{"formula": "interstitial O atom in the vicinity of the a-HfO₂/a-InGa₃Zn₂O₈ interface", "case": "0.7 Å into the amorphous HfO2 from interface 1, bonded to 2 O at charge +2, bonded to 2 Hf + 2 Zn at charge -2", "xc": "HSE06", "remark": "one site in one model; includes a wider rearrangement of the stack; not converged with the cell's size; this method missed its lab check; includes rebonding", "E − E_V of amorphous InGa₃Zn₂O₈ for the vertical +1 → 0 transition [eV]": 3.94, "Franck-Condon relaxation energy in charge state 0 after the vertical transition from +1 [eV]": 2.63, "total mass-weighted displacement, +1/0 [amu^½ Å]": 25.6}